Computed values

When Ho4Ni4Ga16H [Cm] (nonmagnetic calculation) is calculated with r²SCAN, the enthalpy of formation is -0.52 eV atom⁻¹.

We ran r²SCAN on Fe3Co3Si2 [R3m] and found that its shear modulus μ is 126 GPa and its modulus of elasticity is 321 GPa.

When the (131) surface of Ti5WC6 [C2/m] is calculated with r²SCAN, the WF is 3.96 eV.

In experiments on TiAl (phase not stated), the band gap is 0 eV (metallic, no gap). We ran r2SCAN+rVV10 on gamma-TiAl [P4/mmm] (no spin) and found that its computed energy band gap is 0.00 eV.

We ran r²SCAN on a (111)-oriented HfPtZn2 surface [Fm-3m] and found that its specific surface energy is 1.76 J m-2.

When Li10SiP2S12 [P1] is calculated with r²SCAN, the self-trapped hole level depth is 1.69 eV and the self-trapping energy EST of a hole is 0.62 eV.

When Mg2Rh3Si [Cmmm] is calculated with r²SCAN, the bulk elastic modulus is 157 GPa.

We ran revTPSS on Zr2GaC MAX phase and found that its V/N is 16.8 Å3/atom.